r²SCAN run on KIr4ZnP4 [I-4m2] finished: ΔH_f = -0.5 eV atom⁻¹